Relaxed structures from a DFT study of interstitial F at the Si core of the 90° Shockley partial in SiC (F-43m)

They can include metastable forms and reference structures, such as a clean host or a free molecule. Learned potentials proposed many of the starting structures, and made any amorphous part.

The defect in the dipole's cell (C288FSi288, charge +1), relaxed in r2SCAN:
577
Lattice="15.0888 -15.1411 0.0158 16.9147 15.1411 -0.0209 0 0 12.3218" pbc="T T T"
Si 17.444 -12.278 0.016
C 12.052 -10.412 0.011
C 17.391 -10.395 0.009
Si 13.833 -9.776 0.01
Si 19.143 -9.739 0.007
C 8.444 -7.877 0.017
C 13.824 -7.881 0.008
C 19.137 -7.87 0.005
Si 15.608 -7.253 0.008
Si 20.908 -7.258 0.004
Si 10.244 -7.242 0.006
C 15.648 -5.363 0.008
C 20.93 -5.387 0.008
Si 22.702 -4.79 0.024
Si 6.599 -4.693 0.009
Si 12.097 -4.717 0.005
Si 17.436 -4.734 0.006
C 22.755 -2.905 0.025
C 27.842 -2.918 0.008
C 12.207 -2.823 0.008
C 17.545 -2.846 0.003
Si 2.864 -2.2 0.013
Si 14.049 -2.197 0.008
C 2.588 -0.312 0.044
C 14.319 -0.314 0.015
Si 0.785 0.323 0.009
Si 16.115 0.324 -0.002
C 16.292 2.213 0.002
C 27.265 2.159 0.006
C 11.087 2.351 0
Si 18.092 2.844 -0.003
Si 29.038 2.832 -0.006
Si 12.844 2.903 0.005
C 18.161 4.735 0.003
C 23.552 4.685 0.029
C 12.875 4.766 0.009
Si 25.352 5.333 0.005
Si 9.35 5.387 -0.007
Si 14.638 5.38 0.005
Si 19.956 5.356 0.006
C 9.342 7.238 0
C 14.639 7.256 0.007
C 19.97 7.256 0.003
Si 11.107 7.851 0.022
Si 16.403 7.888 0.001
Si 21.758 7.889 0.007
C 11.081 9.712 0.049
C 16.362 9.775 -0.004
C 21.731 9.795 -0.005
Si 12.826 10.354 0.007
Si 18.124 10.408 -0.007
C 18.024 12.298 -0.016
Si 14.465 12.907 -0.018
Si 10.95 0.509 0.14
Si 23.547 2.757 0.066
Si 24.523 -2.326 0.171
C 25.056 -0.502 0.606
Si 8.821 0.502 1.201
C 26.586 -0.495 1.316
C 13.046 -12.934 1.546
C 14.735 -10.404 1.549
C 20.032 -10.368 1.532
Si 16.501 -9.768 1.549
C 11.132 -7.885 1.549
C 16.492 -7.883 1.547
C 21.779 -7.888 1.541
Si 12.931 -7.253 1.55
Si 18.262 -7.25 1.547
C 18.295 -5.37 1.546
C 7.55 -5.291 1.546
Si 20.071 -4.756 1.548
Si 9.371 -4.665 1.513
Si 14.778 -4.73 1.549
C 20.155 -2.873 1.542
C 9.415 -2.734 1.458
Si 11.348 -2.154 1.531
Si 16.707 -2.204 1.543
C 22.177 -0.384 1.491
C 16.952 -0.319 1.531
Si 18.775 0.31 1.501
Si 30.161 0.313 1.511
C 3.259 2.231 1.53
C 13.659 2.221 1.546
C 18.971 2.199 1.531
C 8.458 2.313 1.476
Si 20.803 2.805 1.535
Si 4.98 2.908 1.521
Si 10.213 2.95 1.534
Si 15.439 2.852 1.544
C 15.502 4.737 1.545
C 20.852 4.711 1.544
C 26.244 4.67 1.539
C 10.225 4.794 1.543
Si 6.699 5.399 1.514
Si 11.996 5.382 1.548
Si 17.282 5.369 1.542
C 17.293 7.26 1.542
C 22.669 7.256 1.549
Si 13.75 7.873 1.549
Si 19.073 7.892 1.541
C 13.713 9.748 1.55
C 19.041 9.789 1.535
Si 15.46 10.394 1.537
Si 20.82 10.431 1.535
C 15.366 12.28 1.523
Si 17.101 12.929 1.523
C 16.873 14.821 1.519
Si 14.805 -12.292 1.551
Si 11.13 -9.802 1.553
Si 23.549 -7.296 1.554
Si 7.546 -7.229 1.559
C 12.971 -5.352 1.551
C 23.543 -5.45 1.561
Si 25.292 -4.84 1.627
C 3.823 -2.809 1.553
C 14.889 -2.837 1.552
Si 21.929 -2.275 1.555
Si 26.963 -2.33 1.555
Si 5.607 -2.142 1.565
C 5.342 -0.251 1.593
C 11.765 -0.298 1.596
Si 3.472 0.348 1.561
Si 13.518 0.331 1.563
Si 26.267 2.729 1.552
Si 22.657 5.33 1.568
C 11.991 7.242 1.559
C 25.263 -2.998 1.715
C 24.386 2.108 1.657
Si 23.923 0.231 1.87
C 9.104 -0.279 2.913
Si 8.603 -2.108 3.031
C 29.265 -0.337 3.008
Si 21.349 0.267 3.02
Si 27.393 0.264 2.962
Si 7.583 2.945 3.026
C 7.584 4.796 3.048
C 15.711 -12.925 3.087
Si 17.458 -12.283 3.091
C 12.048 -10.42 3.089
C 17.394 -10.401 3.087
Si 13.83 -9.78 3.087
Si 19.148 -9.759 3.083
C 8.443 -7.879 3.096
C 13.824 -7.885 3.087
C 19.133 -7.89 3.085
Si 15.608 -7.255 3.087
Si 20.898 -7.278 3.084
Si 10.238 -7.23 3.086
C 15.65 -5.366 3.086
C 20.907 -5.421 3.088
C 10.259 -5.3 3.075
Si 22.672 -4.849 3.095
Si 12.086 -4.705 3.089
Si 17.436 -4.736 3.085
Si 6.652 -4.636 3.093
C 22.678 -3.023 3.091
C 27.844 -2.905 3.102
C 12.171 -2.805 3.099
C 17.543 -2.849 3.082
C 6.645 -2.664 3.09
Si 2.86 -2.198 3.085
Si 14.035 -2.192 3.093
Si 19.334 -2.226 3.079
C 2.617 -0.306 3.078
C 14.31 -0.309 3.113
C 19.558 -0.337 3.058
Si 0.81 0.325 3.065
Si 10.881 0.348 3.102
Si 16.121 0.324 3.087
C 11.024 2.236 3.066
C 16.296 2.212 3.08
C 21.665 2.157 3.097
C 27.239 2.164 3.064
C 5.827 2.349 3.069
Si 18.098 2.841 3.075
Si 29.026 2.821 3.06
Si 12.802 2.856 3.081
C 12.852 4.734 3.087
C 18.165 4.736 3.08
C 23.549 4.684 3.129
Si 25.353 5.33 3.087
Si 9.347 5.398 3.079
Si 14.625 5.363 3.084
Si 19.962 5.359 3.083
C 9.34 7.249 3.086
C 14.631 7.244 3.087
C 19.979 7.266 3.08
Si 11.109 7.846 3.105
Si 16.398 7.882 3.082
Si 21.773 7.906 3.085
C 11.09 9.697 3.131
C 16.359 9.77 3.077
C 21.762 9.833 3.075
Si 12.825 10.356 3.095
Si 18.121 10.406 3.073
C 18.021 12.297 3.062
Si 14.458 12.916 3.055
Si 6.016 0.499 3.211
Si 23.536 2.758 3.186
Si 24.358 -2.35 3.268
C 23.847 -0.516 3.732
Si 8.107 0.506 4.274
C 22.31 -0.504 4.406
C 26.73 -0.381 4.548
C 13.031 -12.938 4.62
Si 14.798 -12.297 4.623
C 14.731 -10.408 4.627
C 20.03 -10.366 4.632
Si 11.148 -9.779 4.63
Si 16.499 -9.771 4.625
C 11.141 -7.871 4.624
C 16.489 -7.886 4.627
C 21.78 -7.887 4.626
Si 18.259 -7.254 4.624
Si 23.549 -7.287 4.641
Si 7.545 -7.23 4.637
Si 12.937 -7.247 4.626
C 12.976 -5.351 4.623
C 18.29 -5.377 4.626
C 23.545 -5.434 4.647
C 7.549 -5.295 4.633
Si 20.064 -4.771 4.626
Si 9.366 -4.662 4.627
Si 14.781 -4.73 4.625
C 20.141 -2.897 4.623
C 3.801 -2.83 4.62
C 14.895 -2.842 4.625
C 9.404 -2.731 4.629
Si 21.911 -2.331 4.614
Si 26.957 -2.274 4.632
Si 16.709 -2.205 4.622
Si 5.568 -2.145 4.623
C 16.956 -0.319 4.62
Si 3.405 0.337 4.633
Si 13.459 0.341 4.648
Si 18.756 0.314 4.603
Si 30.137 0.309 4.564
C 3.25 2.23 4.619
C 13.648 2.222 4.623
C 18.959 2.205 4.618
C 8.444 2.314 4.56
Si 15.436 2.848 4.619
Si 20.783 2.82 4.622
Si 26.337 2.808 4.637
Si 4.975 2.911 4.618
Si 10.203 2.9 4.605
C 15.499 4.735 4.623
C 20.845 4.721 4.628
C 26.279 4.714 4.622
C 10.219 4.763 4.614
Si 22.651 5.342 4.649
Si 6.701 5.395 4.6
Si 11.989 5.369 4.63
Si 17.281 5.365 4.621
C 11.988 7.233 4.641
C 17.291 7.256 4.621
C 22.666 7.262 4.63
Si 13.749 7.866 4.628
Si 19.071 7.886 4.62
C 13.714 9.739 4.628
C 19.035 9.781 4.613
Si 15.459 10.394 4.615
Si 20.812 10.421 4.613
C 15.362 12.284 4.6
Si 17.099 12.93 4.597
C 16.867 14.822 4.571
Si 25.301 -4.829 4.685
C 25.277 -2.978 4.741
Si 11.305 -2.155 4.655
C 5.155 -0.279 4.67
C 11.596 -0.272 4.696
C 24.558 2.142 4.741
Si 24.987 0.258 4.955
C 7.818 -0.281 6.009
Si 21.521 0.259 6.05
Si 8.317 -2.138 6.104
C 19.644 -0.34 6.104
C 29.354 -0.34 6.123
Si 0.773 0.322 6.146
Si 16.117 0.324 6.149
Si 27.561 0.263 6.081
C 21.696 2.158 6.139
C 5.872 2.259 6.148
Si 7.595 2.923 6.113
C 7.582 4.777 6.137
C 18.018 12.294 6.143
Si 14.464 12.906 6.142
C 15.696 -12.925 6.164
Si 17.441 -12.278 6.161
C 12.052 -10.413 6.171
C 17.389 -10.395 6.166
Si 13.833 -9.776 6.17
Si 19.142 -9.739 6.16
C 8.444 -7.877 6.178
C 13.824 -7.881 6.168
C 19.137 -7.87 6.166
Si 15.608 -7.252 6.168
Si 20.908 -7.261 6.166
Si 10.243 -7.239 6.166
C 15.648 -5.363 6.168
C 20.93 -5.388 6.171
C 10.276 -5.325 6.153
Si 22.702 -4.791 6.186
Si 6.597 -4.694 6.172
Si 12.097 -4.716 6.163
Si 17.436 -4.734 6.166
C 22.755 -2.905 6.187
C 27.842 -2.919 6.168
C 6.516 -2.797 6.165
C 12.207 -2.824 6.161
C 17.545 -2.845 6.163
Si 2.856 -2.203 6.162
Si 14.049 -2.196 6.163
Si 19.344 -2.222 6.155
C 2.563 -0.316 6.154
C 14.325 -0.314 6.157
Si 6.027 0.368 6.17
C 16.292 2.213 6.159
C 27.265 2.159 6.166
C 11.085 2.344 6.157
Si 18.092 2.844 6.156
Si 23.547 2.757 6.227
Si 29.037 2.831 6.153
Si 12.84 2.9 6.163
C 18.16 4.735 6.163
C 23.552 4.685 6.19
C 12.873 4.764 6.169
Si 25.353 5.334 6.166
Si 9.348 5.382 6.153
Si 14.636 5.378 6.166
Si 19.956 5.355 6.166
C 9.341 7.235 6.162
C 14.637 7.254 6.168
C 19.969 7.254 6.163
Si 11.106 7.849 6.182
Si 16.401 7.886 6.162
Si 21.757 7.888 6.167
C 11.081 9.711 6.21
C 16.359 9.772 6.157
C 21.729 9.791 6.157
Si 12.825 10.353 6.167
Si 18.121 10.405 6.153
Si 24.523 -2.326 6.332
Si 10.95 0.498 6.296
C 25.056 -0.502 6.768
Si 8.874 0.49 7.347
C 26.588 -0.495 7.477
C 9.424 -2.729 7.609
C 8.466 2.293 7.64
C 13.045 -12.934 7.706
Si 14.803 -12.293 7.707
C 14.735 -10.404 7.709
C 20.024 -10.364 7.692
Si 11.13 -9.802 7.713
Si 16.5 -9.768 7.707
C 11.132 -7.883 7.709
C 16.491 -7.883 7.707
C 21.778 -7.896 7.706
Si 12.931 -7.252 7.71
Si 23.547 -7.3 7.714
Si 7.547 -7.228 7.72
Si 18.261 -7.249 7.706
C 23.543 -5.453 7.723
C 12.97 -5.35 7.71
C 18.295 -5.37 7.707
C 7.552 -5.29 7.707
Si 20.07 -4.756 7.709
Si 9.372 -4.662 7.67
Si 14.777 -4.728 7.709
C 20.154 -2.872 7.703
C 3.806 -2.821 7.713
C 14.888 -2.835 7.71
Si 21.928 -2.274 7.716
Si 26.963 -2.331 7.716
Si 5.583 -2.155 7.719
Si 16.707 -2.203 7.702
Si 11.363 -2.148 7.686
C 22.176 -0.384 7.652
C 5.201 -0.267 7.705
C 11.82 -0.299 7.729
C 16.952 -0.317 7.688
Si 3.377 0.341 7.669
Si 13.55 0.333 7.711
Si 18.775 0.311 7.661
Si 30.16 0.312 7.67
C 3.239 2.232 7.685
C 13.669 2.223 7.702
C 18.971 2.2 7.69
Si 26.267 2.729 7.713
Si 20.803 2.805 7.695
Si 4.96 2.92 7.659
Si 10.219 2.942 7.692
Si 15.445 2.854 7.702
C 15.504 4.739 7.705
C 20.852 4.711 7.704
C 26.244 4.669 7.7
C 10.224 4.788 7.705
Si 22.658 5.331 7.729
Si 6.697 5.389 7.675
Si 11.996 5.38 7.708
Si 17.283 5.369 7.703
C 11.99 7.24 7.72
C 17.293 7.259 7.703
C 22.67 7.256 7.71
Si 13.749 7.872 7.71
Si 19.072 7.889 7.702
C 13.711 9.747 7.71
C 19.036 9.785 7.696
Si 15.459 10.393 7.697
Si 20.812 10.424 7.695
C 15.364 12.279 7.684
Si 17.098 12.929 7.681
C 16.873 14.822 7.673
Si 25.291 -4.842 7.787
C 24.386 2.108 7.818
C 25.263 -2.999 7.876
Si 23.923 0.231 8.031
C 9.28 -0.301 9.108
Si 27.395 0.264 9.124
C 15.702 -12.924 9.248
C 12.049 -10.42 9.25
C 17.39 -10.4 9.248
Si 13.831 -9.78 9.249
Si 19.141 -9.755 9.243
C 13.824 -7.885 9.248
C 19.131 -7.888 9.246
Si 15.608 -7.254 9.248
Si 20.896 -7.279 9.245
Si 10.239 -7.23 9.246
C 15.649 -5.365 9.247
C 20.906 -5.422 9.249
C 10.261 -5.299 9.234
Si 12.087 -4.703 9.25
Si 17.435 -4.735 9.246
C 17.542 -2.848 9.244
C 6.648 -2.654 9.245
Si 2.852 -2.202 9.246
Si 19.333 -2.224 9.24
Si 8.654 -2.115 9.194
C 2.598 -0.301 9.244
C 19.556 -0.336 9.219
C 29.271 -0.337 9.171
Si 0.793 0.326 9.23
Si 10.995 0.349 9.243
Si 16.128 0.326 9.249
Si 21.348 0.268 9.181
C 11.05 2.241 9.226
C 16.3 2.214 9.241
C 27.24 2.164 9.226
C 5.793 2.341 9.227
Si 18.1 2.843 9.236
Si 29.027 2.821 9.221
Si 7.583 2.906 9.173
Si 12.821 2.864 9.239
C 12.858 4.739 9.247
C 18.167 4.737 9.241
C 7.575 4.762 9.215
Si 25.353 5.33 9.248
Si 9.342 5.388 9.237
Si 14.63 5.367 9.245
Si 19.963 5.359 9.244
C 9.335 7.239 9.246
C 14.632 7.246 9.248
C 19.98 7.266 9.241
Si 16.399 7.883 9.242
Si 21.773 7.906 9.246
C 16.358 9.77 9.238
C 21.762 9.833 9.235
Si 18.12 10.405 9.234
C 18.016 12.296 9.224
Si 14.459 12.915 9.216
Si 17.445 -12.28 9.25
C 8.444 -7.879 9.257
Si 22.671 -4.849 9.255
Si 6.652 -4.632 9.251
C 22.678 -3.024 9.252
C 27.844 -2.906 9.264
C 12.176 -2.801 9.26
Si 14.041 -2.188 9.254
C 14.323 -0.304 9.275
Si 5.589 0.537 9.273
C 21.665 2.157 9.259
Si 23.536 2.758 9.347
C 23.549 4.684 9.29
Si 11.107 7.842 9.265
C 11.089 9.693 9.292
Si 12.824 10.355 9.256
Si 24.358 -2.351 9.429
F 7.148 0.124 9.493
C 23.847 -0.516 9.893
C 22.31 -0.504 10.567
Si 8.484 0.487 10.596
C 26.731 -0.382 10.709
Si 30.14 0.31 10.731
C 8.461 2.296 10.726
C 16.875 14.825 10.746
C 13.031 -12.937 10.783
Si 14.797 -12.297 10.789
C 14.731 -10.408 10.79
C 20.024 -10.36 10.794
Si 11.149 -9.78 10.791
Si 16.498 -9.771 10.79
C 11.142 -7.871 10.785
C 16.488 -7.886 10.789
C 21.78 -7.89 10.785
Si 18.258 -7.254 10.786
Si 23.548 -7.288 10.802
Si 7.545 -7.23 10.797
Si 12.937 -7.247 10.787
C 18.29 -5.377 10.787
C 23.545 -5.435 10.808
C 7.551 -5.293 10.792
C 12.976 -5.35 10.785
Si 20.064 -4.77 10.786
Si 25.301 -4.83 10.846
Si 9.372 -4.672 10.791
Si 14.781 -4.729 10.787
C 20.14 -2.896 10.784
C 3.8 -2.828 10.781
C 14.894 -2.839 10.788
C 9.42 -2.742 10.798
Si 21.91 -2.331 10.774
Si 26.957 -2.274 10.794
Si 11.322 -2.154 10.819
Si 16.709 -2.203 10.785
Si 5.566 -2.149 10.778
C 5.116 -0.265 10.837
C 16.954 -0.318 10.786
Si 3.352 0.34 10.831
Si 13.484 0.345 10.82
Si 18.755 0.315 10.767
C 3.238 2.234 10.784
C 13.657 2.226 10.788
C 18.959 2.205 10.78
Si 20.783 2.82 10.784
Si 26.337 2.808 10.798
Si 4.96 2.926 10.794
Si 10.232 2.915 10.762
Si 15.443 2.851 10.782
C 15.502 4.737 10.785
C 20.845 4.722 10.789
C 26.28 4.714 10.783
C 10.222 4.767 10.773
Si 22.651 5.342 10.81
Si 6.698 5.393 10.761
Si 11.995 5.373 10.789
Si 17.283 5.367 10.782
C 11.989 7.234 10.801
C 17.293 7.257 10.782
C 22.667 7.263 10.791
Si 13.75 7.867 10.789
Si 19.072 7.887 10.781
C 13.715 9.74 10.79
C 19.035 9.782 10.774
Si 15.459 10.395 10.777
Si 20.812 10.421 10.773
C 15.364 12.285 10.763
Si 17.1 12.931 10.763
C 25.277 -2.978 10.902
C 11.637 -0.267 10.868
C 24.558 2.142 10.902
Si 24.987 0.258 11.115
C 7.835 -0.29 12.144
Si 21.521 0.258 12.211
Si 27.561 0.264 12.243
C 15.7 -12.925 12.332
C 10.277 -5.329 12.317
C 6.522 -2.793 12.323
Si 8.329 -2.161 12.269
Si 19.344 -2.222 12.316
C 19.644 -0.34 12.266
C 29.354 -0.34 12.287
Si 6.043 0.382 12.317
C 21.696 2.158 12.3
C 5.877 2.267 12.301
Si 7.595 2.934 12.282
C 7.585 4.782 12.293
